We ran Boltzmann equation in r2SCAN+U, with K's mass set to 23 on KCuO2 (Cmcm) (temperature: 300, mass of: K, mass: 23.0) and found that its mean lattice thermal conductivity at 300 K by the Boltzmann equation in r2SCAN+U, with one element's mass changed is 6.98 W/(m K), its lattice thermal conductivity in its best direction at 300 K by the Boltzmann equation in r2SCAN+U, with one element's mass changed is 15.14 W/(m K), its lattice thermal conductivity in its worst direction at 300 K by the Boltzmann equation in r2SCAN+U, with one element's mass changed is 2.26 W/(m K), its ratio of the best direction's lattice thermal conductivity to the worst's at 300 K by the Boltzmann equation in r2SCAN+U, with one element's mass changed is 6.71, its mean lattice thermal conductivity with one isotope of each element at 300 K by the Boltzmann equation in r2SCAN+U, with one element's mass changed is 7.05 W/(m K) and its mean width of the phonons, as a share of their frequency, at 300 K by the Boltzmann equation in r2SCAN+U, with one element's mass changed is 2.43 %. We ran Boltzmann equation in r2SCAN+U, with Rb's mass set to 204.4 on ordered Cs0.5Rb0.5Ti2V3O12 (R-3) (temperature: 300, mass of: Rb, mass: 204.4) and found that its mean lattice thermal conductivity at 300 K by the Boltzmann equation in r2SCAN+U, with one element's mass changed is 1.36 W/(m K), its lattice thermal conductivity in its best direction at 300 K by the Boltzmann equation in r2SCAN+U, with one element's mass changed is 1.44 W/(m K), its lattice thermal conductivity in its worst direction at 300 K by the Boltzmann equation in r2SCAN+U, with one element's mass changed is 1.32 W/(m K), its ratio of the best direction's lattice thermal conductivity to the worst's at 300 K by the Boltzmann equation in r2SCAN+U, with one element's mass changed is 1.09, its mean lattice thermal conductivity with one isotope of each element at 300 K by the Boltzmann equation in r2SCAN+U, with one element's mass changed is 1.36 W/(m K) and its mean width of the phonons, as a share of their frequency, at 300 K by the Boltzmann equation in r2SCAN+U, with one element's mass changed is 5.54 %. We ran Boltzmann equation in r2SCAN+U, with V's mass set to 112.4 on Fe2VF6 (P42/mnm) (temperature: 300, grain: 50, mass of: V, mass: 112.4) (remark: without scattering by spins) and found that its mean lattice thermal conductivity at 300 K by the Boltzmann equation in r2SCAN+U, with one element's mass changed is 7.54 W/(m K), its lattice thermal conductivity in its best direction at 300 K by the Boltzmann equation in r2SCAN+U, with one element's mass changed is 8.72 W/(m K), its lattice thermal conductivity in its worst direction at 300 K by the Boltzmann equation in r2SCAN+U, with one element's mass changed is 6.95 W/(m K), its ratio of the best direction's lattice thermal conductivity to the worst's at 300 K by the Boltzmann equation in r2SCAN+U, with one element's mass changed is 1.25, its mean lattice thermal conductivity with one isotope of each element at 300 K by the Boltzmann equation in r2SCAN+U, with one element's mass changed is 7.56 W/(m K) and its lattice thermal conductivity along a at 300 K by the Boltzmann equation in r2SCAN+U, with one element's mass changed is 6.95 W/(m K). When Pt2TiO6 (P42/mnm) (temperature: 300, mass of: Pt, mass: 47.9) is calculated with Boltzmann equation in r2SCAN+U, with Pt's mass set to 47.9, the mean lattice thermal conductivity at 300 K by the Boltzmann equation in r2SCAN+U, with one element's mass changed is 32.59 W/(m K), the lattice thermal conductivity in its best direction at 300 K by the Boltzmann equation in r2SCAN+U, with one element's mass changed is 38.25 W/(m K), the lattice thermal conductivity in its worst direction at 300 K by the Boltzmann equation in r2SCAN+U, with one element's mass changed is 29.76 W/(m K), the ratio of the best direction's lattice thermal conductivity to the worst's at 300 K by the Boltzmann equation in r2SCAN+U, with one element's mass changed is 1.29, the mean lattice thermal conductivity with one isotope of each element at 300 K by the Boltzmann equation in r2SCAN+U, with one element's mass changed is 33.07 W/(m K) and the mean width of the phonons, as a share of their frequency, at 300 K by the Boltzmann equation in r2SCAN+U, with one element's mass changed is 0.72 %. We ran Boltzmann equation in r2SCAN+U, with Mg's mass set to 58.7 on MgNiO2 (R-3m) (temperature: 300, grain: 20, mass of: Mg, mass: 58.7) (remark: without scattering by spins) and found that its mean lattice thermal conductivity at 300 K by the Boltzmann equation in r2SCAN+U, with one element's mass changed is 25.50 W/(m K), its lattice thermal conductivity in its best direction at 300 K by the Boltzmann equation in r2SCAN+U, with one element's mass changed is 26.14 W/(m K), its lattice thermal conductivity in its worst direction at 300 K by the Boltzmann equation in r2SCAN+U, with one element's mass changed is 25.18 W/(m K), its ratio of the best direction's lattice thermal conductivity to the worst's at 300 K by the Boltzmann equation in r2SCAN+U, with one element's mass changed is 1.04, its mean lattice thermal conductivity with one isotope of each element at 300 K by the Boltzmann equation in r2SCAN+U, with one element's mass changed is 26.59 W/(m K) and its lattice thermal conductivity along a at 300 K by the Boltzmann equation in r2SCAN+U, with one element's mass changed is 25.18 W/(m K). When CuPdO2 (Pmna) (temperature: 300, mass of: O, mass: 40.0) is calculated with Boltzmann equation in r2SCAN+U, with O's mass set to 40 (remark: without scattering by spins), the mean lattice thermal conductivity at 300 K by the Boltzmann equation in r2SCAN+U, with one element's mass changed is 40.01 W/(m K), the lattice thermal conductivity in its best direction at 300 K by the Boltzmann equation in r2SCAN+U, with one element's mass changed is 43.31 W/(m K), the lattice thermal conductivity in its worst direction at 300 K by the Boltzmann equation in r2SCAN+U, with one element's mass changed is 36.22 W/(m K), the ratio of the best direction's lattice thermal conductivity to the worst's at 300 K by the Boltzmann equation in r2SCAN+U, with one element's mass changed is 1.20, the mean lattice thermal conductivity with one isotope of each element at 300 K by the Boltzmann equation in r2SCAN+U, with one element's mass changed is 41.20 W/(m K) and the lattice thermal conductivity along a at 300 K by the Boltzmann equation in r2SCAN+U, with one element's mass changed is 36.22 W/(m K). When CoCr(BO3)2 (R-3) (temperature: 300, mass of: Cr, mass: 69.7) is calculated with Boltzmann equation in r2SCAN+U, with Cr's mass set to 69.7 (remark: without scattering by spins), the mean lattice thermal conductivity at 300 K by the Boltzmann equation in r2SCAN+U, with one element's mass changed is 43.99 W/(m K), the lattice thermal conductivity in its best direction at 300 K by the Boltzmann equation in r2SCAN+U, with one element's mass changed is 46.61 W/(m K), the lattice thermal conductivity in its worst direction at 300 K by the Boltzmann equation in r2SCAN+U, with one element's mass changed is 38.76 W/(m K), the ratio of the best direction's lattice thermal conductivity to the worst's at 300 K by the Boltzmann equation in r2SCAN+U, with one element's mass changed is 1.20, the mean lattice thermal conductivity with one isotope of each element at 300 K by the Boltzmann equation in r2SCAN+U, with one element's mass changed is 44.66 W/(m K) and the lattice thermal conductivity along a at 300 K by the Boltzmann equation in r2SCAN+U, with one element's mass changed is 46.61 W/(m K). We ran Boltzmann equation in r2SCAN+U, with Ga's mass set to 27 on delafossite CuGaO2 (temperature: 300, mass of: Ga, mass: 27.0) and found that its mean lattice thermal conductivity at 300 K by the Boltzmann equation in r2SCAN+U, with one element's mass changed is 36.43 W/(m K), its lattice thermal conductivity in its best direction at 300 K by the Boltzmann equation in r2SCAN+U, with one element's mass changed is 45.78 W/(m K), its lattice thermal conductivity in its worst direction at 300 K by the Boltzmann equation in r2SCAN+U, with one element's mass changed is 31.76 W/(m K), its ratio of the best direction's lattice thermal conductivity to the worst's at 300 K by the Boltzmann equation in r2SCAN+U, with one element's mass changed is 1.44, its mean lattice thermal conductivity with one isotope of each element at 300 K by the Boltzmann equation in r2SCAN+U, with one element's mass changed is 37.08 W/(m K) and its mean width of the phonons, as a share of their frequency, at 300 K by the Boltzmann equation in r2SCAN+U, with one element's mass changed is 1.96 %. We ran Boltzmann equation in r2SCAN+U, with Co's mass set to 27 on delafossite CuCoO2 (R-3m) (temperature: 300, mass of: Co, mass: 27.0) and found that its mean lattice thermal conductivity at 300 K by the Boltzmann equation in r2SCAN+U, with one element's mass changed is 110.98 W/(m K), its lattice thermal conductivity in its best direction at 300 K by the Boltzmann equation in r2SCAN+U, with one element's mass changed is 122.19 W/(m K), its lattice thermal conductivity in its worst direction at 300 K by the Boltzmann equation in r2SCAN+U, with one element's mass changed is 88.55 W/(m K), its ratio of the best direction's lattice thermal conductivity to the worst's at 300 K by the Boltzmann equation in r2SCAN+U, with one element's mass changed is 1.38, its mean lattice thermal conductivity with one isotope of each element at 300 K by the Boltzmann equation in r2SCAN+U, with one element's mass changed is 113.37 W/(m K) and its mean width of the phonons, as a share of their frequency, at 300 K by the Boltzmann equation in r2SCAN+U, with one element's mass changed is 1.97 %.